compound  space group  system  theory  theoretical band gap [eV]
InGa4P5  R3m  on the lattice of InGa4As5  hybrid DFT (HSE06)  1.29